Calculated properties

F4 Rb1 Y1 (R-3m); DFT-PBEsol; bulk modulus: 55 GPa
ordered MoSe0.5Te1.5 (P3m1); HSE06@PBE; theoretical smallest direct gap: 1.249 eV
Au2 Cu1 Zr6 (C2/m); EAM (force field) (remark: doubtful: it relaxed to a cell whose proportions differ from the given one's by over 8%); shear modulus (Hill average): 24.08 GPa; Young's modulus (Hill average): 67.56 GPa
dhcp Mg; DFT (LDA); volume: 21.7 Å³ per atom
O8 Ta3 W1 (Pmmm); DFT-PBE; lattice constant a: 2.846 Å; lattice constant b: 7.063 Å; lattice constant c: 7.076 Å; density: 9.980 g/cm³; mean distance to the nearest neighbour: 2.022 Å; shortest distance from Ta to its first shell of neighbours: 2.017 Å
ordered ZnS0.6Se0.4 (R3m); PET-OMat-S+D3(BJ) (machine-learned potential); volume: 20.7 Å³ per atom
La5 O9 Y1 (P3m1), +1.5% (11-20) biaxial strain; DFT-PBE; lattice constant a: 3.933 Å; lattice constant c: 18.70 Å; density: 6.245 g/cm³; mean distance to the nearest neighbour: 2.403 Å; shortest distance from Y to its first shell of neighbours: 2.252 Å; longest distance from Y to its first shell of neighbours: 2.313 Å
full-Heusler TiCo2Sn; DFT-r2SCAN (remark: doubtful); density of states within about 0.2 eV of the Fermi level: 0.209 states/eV per atom; spin polarisation near the Fermi level: 99.02 %
TiSSe (P3m1); DFT (LDA); density of states within about 0.2 eV of the Fermi level: 0.306 states/eV per atom
ordered Hf0.5Zr0.5Se2, 2D form, both in-plane lattice constants changed by +1%; DFT-PBE; energy relative to the unstrained cell: 1.936 meV/atom; mean in-plane stress, positive in tension: 0.766 N/m
PdTa2S2Se4 (C2/m), +2% biaxial strain in the (010) plane; PBE+D3(BJ); density of states within about 0.2 eV of the Fermi level: 0.192 states/eV per atom; energy relative to the unstrained cell: 5.380 meV/atom; mean in-plane stress, positive in tension: 2.132 GPa
Mo1 N2 Ti1 (P-6m2); PET-MAD-S 1.6 (machine-learned potential) (remark: without LO-TO splitting); top optical phonon: 650 cm⁻¹